{"formula": "amorphous phase of In-Ga-Zn-O with 2:1:3 cation stoichiometry", "case": "O atom (neighbours Ga at 1.84 Å (which has 4 O), Zn at 1.90 Å (4 O), Ga at 1.97 Å (5 O)), sample 5, generated by quenching, no defect introduced, smeared by 1 eV, energy axis anchored to the peak position measured for ZnO", "xc": "LAK with a full core hole on r²SCAN geometries", "remark": "not checked against measurements; a learned potential made the glass", "peak absorption cross section at the oxygen K edge (1st peak out of 3) [Mb]": 0.93, "maximum cross-section σ_max of O K-edge absorption peak 2 of 3 [Mb]": 0.64, "absolute height of the 3rd of 3 oxygen K-edge absorption peaks [Mb]": 0.47}